We ran r²SCAN with spin–orbit coupling on holes in MgCa2O3 (Immm) and found that its Seebeck coefficient at 300 K and a carrier concentration of 1e+18 cm⁻³ is 608 uV/K, its Seebeck coefficient at 300 K and a carrier concentration of 1e+19 cm⁻³ is 412 uV/K, its Seebeck coefficient at 300 K and a carrier concentration of 1e+20 cm⁻³ is 232 uV/K and its Seebeck coefficient at 300 K and a carrier concentration of 1e+21 cm⁻³ is 102 uV/K.
We ran HSE06 with spin–orbit coupling on holes in alpha-cuprous aluminum chloride (remark: The holes are so heavy that they may hop rather than move in bands, which the calculation assumes) and found that its Seebeck coefficient at 300 K and a carrier concentration of 1e+18 cm⁻³ is 662 uV/K, its Seebeck coefficient at 300 K and a carrier concentration of 1e+19 cm⁻³ is 464 uV/K, its Seebeck coefficient at 300 K and a carrier concentration of 1e+20 cm⁻³ is 271 uV/K and its Seebeck coefficient at 300 K and a carrier concentration of 1e+21 cm⁻³ is 110 uV/K.